{"formula": "WGeSi", "sg": "No. 107", "xc": "SCAN", "remark": "doubtful: it includes the strain energy of another functional's geometry", "formation energy [eV/atom]": -0.07}
{"formula": "BaMnWSiO6", "sg": "No. 216", "xc": "GGA-PBEsol", "formation energy [eV/atom]": -1.81}
{"formula": "Rb2Sn2Cl3I3", "sg": "Pmmm", "xc": "GGA-PBE", "formation energy [eV/atom]": -1.21}
{"formula": "InB2P3", "sg": "No. 146", "xc": "PET-MAD-S 1.6 (machine-learned potential)", "formation energy [eV/atom]": -0.02}
{"formula": "Ge5Si7", "sg": "Pmm2", "xc": "rVV10", "remark": "doubtful: it includes the strain energy of another functional's geometry", "formation energy [eV/atom]": 0.05}
{"formula": "L11 AgSbTe2", "xc": "RPBE", "remark": "doubtful: it includes the strain energy of another functional's geometry", "formation energy [eV/atom]": -0.04, "observed": "AgSbTe2 (Fm-3m): formation enthalpy = -44.5 kJ/mol (298 K, EMF)"}
{"formula": "V3Nb2C5", "sg": "I4/mmm", "xc": "GGA-PBE", "formation energy [eV/atom]": -0.48}
{"formula": "LiFeHfO4", "sg": "I-4m2", "xc": "r²SCAN", "remark": "doubtful: it includes the strain energy of another functional's geometry", "formation energy [eV/atom]": -2.73}